Computed values

Formula & Symmetry & System & Theory & Result \\
\hline
GeSe2 & - & sheet, +0.8% biaxial strain in its plane & revTPSS & work function 5.70 eV \\
C3 Mo1 N3 Ta5 & Imm2, #44 & - & DFT-r2SCAN & density of states within about 0.4 eV of the Fermi level 0.246 states/eV per atom \\
Lu1 N3 Sc2 & P-3m1, #164 & - & PET-OMat-S (machine-learned potential) & formation energy -1.94 eV/atom \\
ordered Sn$_{0.5}$Si$_{0.5}$C & P6$_{3}$mc, #186 & under biaxial strain of -1.6% in the (0001) plane & DFT-PBEsol & volume 12.7 Å³/atom \\